{"formula": "(110) RuIr8 surface", "sg": "No. 139", "case": "11.5 Å thick film", "xc": "hybrid DFT (HSE06)", "average DOS within approximately ±0.2 eV of the Fermi level [states/eV per atom]": 0.773}
{"formula": "(010) Mg2Cd2STe3 surface", "sg": "No. 8", "case": "11.1 Å thick film", "xc": "hybrid DFT (HSE06)", "mean nearest-neighbour distance [Å]": 2.622, "slab thickness d between the centres of the outermost atoms [Å]": 9.656, "minimum atomic pair distance r_min [Å]": 2.412}
{"formula": "(110) Fe2HfF8 surface", "sg": "No. 121", "case": "10.4 Å thick film", "xc": "r²SCAN+rVV10", "conduction band minimum below the vacuum level [eV]": 4.71}
{"formula": "La3FeGa3Ge2", "sg": "No. 157", "xc": "DFT (r2SCAN)", "unit-cell parameter a [Å]": 7.250, "cell parameter along the c axis [Å]": 4.349}
{"formula": "MgGaAs", "sg": "No. 5", "xc": "WC", "remark": "doubtful: it includes the strain energy of another functional's geometry", "formation energy [eV atom⁻¹]": -0.33}
{"formula": "(11-20) Pd3Au2In2Sn surface", "sg": "No. 160", "case": "11.1 Å thick film", "xc": "DFT-PBEsol", "remark": "doubtful: the cells may differ in a second way, such as a distortion that only some of them made, so their differences needn't come from the stated change", "average DOS within approximately ±0.2 eV of the Fermi level [states/eV per atom]": 0.371}
{"formula": "HfTi5Nb2N8", "sg": "No. 139", "case": "Mo-on-Ti substitution (Mo_Ti) (site 1 of 2), 1 out of 10", "xc": "PET-OMat-S (machine-learned potential)", "substitution energy E_sub [eV]": 2.94}
{"formula": "(001) Y6NiBr10 surface", "sg": "No. 2", "case": "8.3 Å thick film", "xc": "HISS", "conduction band minimum below the vacuum level [eV]": 2.95}
{"formula": "Co4CuGa5", "sg": "P4/mmm", "case": "(110) surface, 6.0 Å film", "xc": "DFT (r2SCAN)", "remark": "doubtful", "work function [eV]": 4.84}
{"formula": "V5Mo", "sg": "C2/m", "xc": "r²SCAN+rVV10", "computed band gap Eg [eV]": 0.00}
{"formula": "Ti13Ni2", "sg": "P-1", "case": "(010) surface, 12.8 Å film", "xc": "DFT-PBEsol", "E_surf [J m⁻²]": 2.25}
{"formula": "KInSbH", "sg": "No. 160", "xc": "GAM", "computed widest DOS gap near the Fermi level EF [eV]": 0.873, "computed electronic gap between occupied and empty levels [eV]": 0.873}
{"formula": "Pt2Zn3Sn2", "sg": "P63/mmc", "case": "In substituting for Zn (9-fold site), 1 in 18", "xc": "r²SCAN+SOC", "average DOS within approximately ±0.4 eV of the Fermi level [states/eV per atom]": 0.252}
{"formula": "RhCo4", "sg": "I4/mmm", "case": "(101) surface, 10.1 Å film", "xc": "DFT (r2SCAN)", "E_surf [J m⁻²]": 2.52}
{"formula": "Ti4C3O", "sg": "No. 221", "xc": "hybrid DFT (HSE06)", "remark": "doubtful: it includes the strain energy of another functional's geometry", "formation energy [eV atom⁻¹]": -1.46}
{"formula": "chloromagnesite (magnesium chloride)", "case": "two-dimensional structure, 2 layers thick", "xc": "rev-vdW-DF2", "ionization potential [eV]": 8.33}
{"formula": "Zr7TiCo4", "sg": "Imma", "case": "far pair", "xc": "MACE-MPA-0 (machine-learned potential)", "pair interaction energy (negative = attractive) [eV]": 0.066}
{"formula": "rocksalt tin selenide", "case": "As-on-Se substitution (As_Se), 1 out of 16", "xc": "optB86b-vdW", "computed electronic gap between occupied and empty levels [eV]": 0.000}
{"formula": "Ta2Si3C5", "sg": "Cm", "xc": "PET-OMat-S (machine-learned potential)", "Debye characteristic temperature from elastic data [K]": 479.5}
{"formula": "MoPt2", "sg": "No. 63", "xc": "r²SCAN+rVV10", "average DOS within approximately ±0.4 eV of the Fermi level [states/eV per atom]": 0.541}
{"formula": "Nb2Ru3Ni3Al4", "sg": "No. 1", "case": "neutral Al vacancy (V_Al) (next to 5 Al, 1 Nb, 4 Ni and 4 Ru), pure-element reservoirs, 36-atom supercell", "xc": "hybrid DFT (HSE06)", "remark": "doubtful: it includes the strain energy of another functional's geometry", "E_form [eV]": 3.01}
{"formula": "RhPdAs", "case": "film, in (10-10) orientation,, ~11 Å thick, indexed on the ordered crystal's axes, outermost Pd replaced by Pt", "xc": "DFT-PBEsol", "mean nearest-neighbour distance [Å]": 2.433, "distance between the outermost atomic planes [Å]": 9.507, "minimum distance d_min from a substitution site to any atom in the rest of the slab [Å]": 2.437}
{"formula": "Pd5Ag4Zn", "sg": "P4/mmm", "xc": "PET-OMAD-S (machine-learned potential)", "remark": "without LO-TO splitting", "highest Γ-point phonon frequency [cm^-1]": 226}
{"formula": "Y3AuZn2", "sg": "No. 123", "xc": "mBEEF", "average DOS within approximately ±0.4 eV of the Fermi level [states/eV per atom]": 0.667}